Calculations on a pair of neutral Ar and Hf atoms in vacuum (lowest electronic state found, spin-unrestricted) with scalar-relativistic PBE0 (remark: unlike r2SCAN's) yield an excess of α over β electrons at an interatomic distance of 0.4 Å of 0.00, an excess of α over β electrons at an interatomic distance of 1 Å of 0.00, an excess of α over β electrons at an interatomic distance of 1.1 Å of 2, an excess of α over β electrons at an interatomic distance of 1.2 Å of 2, an excess of α over β electrons at an interatomic distance of 1.3 Å of 2 and an excess of α over β electrons at an interatomic distance of 1.4 Å of 2.
Calculations on a pair of neutral Ne and Kr atoms in vacuum (lowest electronic state found, spin-unrestricted) with scalar-relativistic r2SCAN yield an excess of α over β electrons at an interatomic distance of 1 Å of 0.00, an excess of α over β electrons at an interatomic distance of 1.1 Å of 0.00, an excess of α over β electrons at an interatomic distance of 1.2 Å of 0.00, an excess of α over β electrons at an interatomic distance of 1.3 Å of 0.00, an excess of α over β electrons at an interatomic distance of 1.4 Å of 0.00 and an excess of α over β electrons at an interatomic distance of 1.5 Å of 0.00.
Calculations on an isolated pair of neutral C and S atoms (lowest electronic state found, spin-unrestricted) with scalar-relativistic r2SCAN (remark: the basis may hold a barely bound electron too tightly) yield an excess of α over β electrons at an interatomic distance of 0.15 Å of 2.
With scalar-relativistic PBE0, we obtain for a pair of neutral Zn and Nb atoms in vacuum (lowest electronic state found, spin-unrestricted) (remark: unlike r2SCAN's) an excess of α over β electrons at an interatomic distance of 1.4 Å of 3.
With scalar-relativistic LDA, we obtain for a pair of neutral Sc and Pb atoms in vacuum (lowest electronic state found, spin-unrestricted) (remark: unlike r2SCAN's) an excess of α over β electrons at an interatomic distance of 0.45 Å of 1.
With scalar-relativistic r2SCAN, we obtain for a pair of neutral Ca and Re atoms in vacuum (lowest electronic state found, spin-unrestricted) an excess of α over β electrons at an interatomic distance of 0.7 Å of 1, an excess of α over β electrons at an interatomic distance of 0.8 Å of 1, an excess of α over β electrons at an interatomic distance of 0.9 Å of 1, an excess of α over β electrons at an interatomic distance of 1 Å of 1, an excess of α over β electrons at an interatomic distance of 1.1 Å of 1 and an excess of α over β electrons at an interatomic distance of 1.2 Å of 1.
With scalar-relativistic r2SCAN, we obtain for a pair of neutral Al and Te atoms in vacuum (lowest electronic state found, spin-unrestricted) an excess of α over β electrons at an interatomic distance of 2 Å of 1 and an excess of α over β electrons at an interatomic distance of 2.2 Å of 1.
With scalar-relativistic r2SCAN, we obtain for a pair of neutral Fe and Co atoms in vacuum (lowest electronic state found, spin-unrestricted) an excess of α over β electrons at an interatomic distance of 0.6 Å of 5, an excess of α over β electrons at an interatomic distance of 0.7 Å of 3, an excess of α over β electrons at an interatomic distance of 0.9 Å of 1, an excess of α over β electrons at an interatomic distance of 1 Å of 1, an excess of α over β electrons at an interatomic distance of 1.1 Å of 1 and an excess of α over β electrons at an interatomic distance of 1.2 Å of 1.
Calculations on an isolated pair of neutral Nb and La atoms (lowest electronic state found, spin-unrestricted) with scalar-relativistic r2SCAN yield an excess of α over β electrons at an interatomic distance of 0.8 Å of 0.00, an excess of α over β electrons at an interatomic distance of 0.9 Å of 0.00, an excess of α over β electrons at an interatomic distance of 1 Å of 0.00, an excess of α over β electrons at an interatomic distance of 1.1 Å of 0.00, an excess of α over β electrons at an interatomic distance of 1.2 Å of 2 and an excess of α over β electrons at an interatomic distance of 1.3 Å of 2.
Calculations on an isolated pair of neutral Tc and Ag atoms (lowest electronic state found, spin-unrestricted) with scalar-relativistic CCSD(T) (remark: unlike r2SCAN's) yield an excess of α over β electrons at an interatomic distance of 1.5 Å of 2.
With scalar-relativistic r2SCAN, we obtain for a pair of neutral B and Zn atoms in vacuum (lowest electronic state found, spin-unrestricted) an excess of α over β electrons at an interatomic distance of 0.8 Å of 3, an excess of α over β electrons at an interatomic distance of 0.9 Å of 3, an excess of α over β electrons at an interatomic distance of 1 Å of 3, an excess of α over β electrons at an interatomic distance of 1.1 Å of 3, an excess of α over β electrons at an interatomic distance of 1.2 Å of 3 and an excess of α over β electrons at an interatomic distance of 1.3 Å of 3.
Calculations on a pair of neutral Si and Cr atoms in vacuum (lowest electronic state found, spin-unrestricted) with scalar-relativistic r2SCAN yield an excess of α over β electrons at an interatomic distance of 0.15 Å of 0.00, an excess of α over β electrons at an interatomic distance of 0.2 Å of 0.00, an excess of α over β electrons at an interatomic distance of 0.25 Å of 0.00, an excess of α over β electrons at an interatomic distance of 0.3 Å of 2, an excess of α over β electrons at an interatomic distance of 0.35 Å of 0.00 and an excess of α over β electrons at an interatomic distance of 0.4 Å of 0.00.